Compound  Space group  Case  Method  Remark  Result
gas-phase reaction HfCl3(NHiPr) → HfHCl3 + HN=CMe2  -  -  transition-state theory on PBE0-D3(BJ)  not checked against measurements; the saddle lies below the separated products  log10 of the first-order rate coefficient at the high-pressure limit, in s⁻¹, at 200 °C -5.1; log10 of the first-order rate coefficient at the high-pressure limit, in s⁻¹, at 300 °C -1.1; log10 of the first-order rate coefficient at the high-pressure limit, in s⁻¹, at 400 °C 1.0
a single Ti adatom on Ta(110)  -  unreacted with the surface  DFT (PBEsol)  the same calculation in r2SCAN+rVV10 missed its lab check  energy required to remove the adatom from the surface to vacuum as a free atom 5.33 eV
Kr + Kr system (two neutral atoms in free space)  -  lowest electronic state found, spin-unrestricted  scalar-relativistic r2SCAN  -  net number of unpaired spins at a separation of 2.4 Å 0.00; net number of unpaired spins at a separation of 2.6 Å 0.00; net number of unpaired spins at a separation of 2.8 Å 0.00; net number of unpaired spins at a separation of 3 Å 0.00; net number of unpaired spins at a separation of 3.25 Å 0.00; net number of unpaired spins at a separation of 3.5 Å 0.00
the reaction Al(C2H5)2(acac)* → Al(C2H5)2* + acac* on Al/Rh-terminated RhAl(110)  -  acac: acetylacetonate  harmonic transition-state theory on RPBE//rev-vdW-DF2  only an estimate, as no saddle converged; the reactant is unbound in this method, so this means little  log10 of the forward rate constant in s⁻¹ at 200 °C 3.0; log10 of the forward rate constant in s⁻¹ at 300 °C 5.0; log10 of the forward rate constant in s⁻¹ at 400 °C 6.5
amorphous In-Ga-O with In:Ga = 3:1  -  O atom (bonded to 1 In and 2 Ga; 3.10 Å from the defect) at interstitial H (charge +1; as a hydroxyl; nearest metals In at 2.8 Å, Ga at 2.9 Å, In at 2.9 Å, In at 3.1 Å and In at 3.1 Å)  r2SCAN meta-GGA  not checked against measurements; a learned potential made the glass; includes a lasting rearrangement of the glass; without the cell's charged background, about 0.2 eV higher per unit of positive charge; with the core hole its sign may differ  O 1s XPS binding energy shift (initial-state approximation) referenced to the mean of all O sites in the defect-free film 0.25 eV; defect-induced initial-state shift in the O 1s binding energy of the same atom 0.12 eV
gaseous Re(CO)5  -  -  PBE0-D3(BJ)  -  dipole moment 0.62 D; HOMO energy level -5.99 eV; calculated HOMO-LUMO energy gap 2.30 eV; zero point energy 110.8 kJ mol⁻¹; standard molar entropy at 298 K 446 J/(mol K); calculated harmonic wavenumber of the strongest IR absorption band 2094 1/cm
polar orthorhombic (Pca21) HfO2 with N on 3.12% of the anion sites and compensating vacancies on 1.56% of the O sites  -  stress-free, Hf32O61N2 cell  r2SCAN+rVV10  not checked against measurements  a-axis lattice parameter 5.227 Å; lattice constant b 5.020 Å; cell length c 5.062 Å
CCNH2 on Ni/Si-terminated NiSi(111)  -  -  r2SCAN+rVV10//rev-vdW-DF2  the same calculation in rev-vdW-DF2 missed its lab check  reaction energy to form it from the gases CH4, NH3 and H2 2.99 eV
Al  Fm-3m  free-standing 1.13 nm thick (110) film, 8 atomic layers  PBEsol on rescaled r2SCAN geometries  -  density of states at the Fermi level 0.448 states/(eV atom)
IrAl  Pm-3m, #221  Al randomly substituted for Ir, 11.8 per 100 lattice sites, or 24% of the Ir sites  DFT (PBEsol)  a cell changed shape, which a film might not allow  closest Ir···Ir contact 2.81 Å; closest Ir···Al contact 2.46 Å; closest Al···Al contact 2.58 Å
Si(111) slab with H atoms on the remaining surface sites  -  band of the Si-H stretch of SiH bonded to three Si (2 modes per cell) at the reacting site before the step SiH2Cl2(g) → SiHCl2* + H* (at two neighbouring top atoms (bare Si and bare Si)), 1.2 nm² cell  DFT (PBEsol)  not checked against measurements  out-of-plane IR intensity per cell 21 km/mol
the reaction Pt(MeCp)* + H* → Pt* + MeCpH* on Si-terminated PtSi(011) (axes b < a < c)  -  MeCpH: 1-methylcyclopentadiene  RPBE//rev-vdW-DF2  this method puts whole depositions too far uphill  reaction energy at infinite separation of the adsorbed species 0.26 eV
wurtzite AlN with 41.7% Y on the cation sublattice  -  stress-free, one quasi-random Al28Y20N48 cell, lowest unconstrained path found for polarization reversal in 48 formula units  HSE06 on r2SCAN+rVV10 geometries  -  calculated electronic band gap (at the transition state) 3.37 eV
the second transition state in the aqueous cleavage of the Ge-O bond of GeH(GeH3)2-OH (a cluster model of germanium) by F⁻  -  3 further explicit waters, etchant at 1 mol/L, associative path; at this point: H transfer  B3LYP-D4/C-PCM  -  distance between the central Ge and the leaving O 2.259 Å; imaginary frequency (absolute value) 381 1/cm
amorphous In-Zn-O with In:Zn = 2:1  -  O atom (bonded to 2 In and 2 Zn at 2.01 to 2.15 Å), defect-free, quenched sample 1  LAK on r2SCAN geometries  such values missed their lab check; a learned potential made the glass  ¹⁷O NMR quadrupolar coupling parameter C_Q -1.97 MHz
*CHCHCHCHC + *O → *CCHCHCHC + *OH on Ru(0001)  -  -  harmonic transition-state theory on r2SCAN+rVV10//rev-vdW-DF2  the same calculation in rev-vdW-DF2 missed its lab check on barriers  log10 of the forward rate coefficient in s⁻¹ per surface site at 200 °C, for unit coverages of the reactants -2.0; log10 of the forward rate coefficient in s⁻¹ per surface site at 300 °C, for unit coverages of the reactants 0.7; log10 of the forward rate coefficient in s⁻¹ per surface site at 400 °C, for unit coverages of the reactants 2.6; 300 °C reverse rate constant per site at unit coverages, log10(k/s⁻¹) 3.5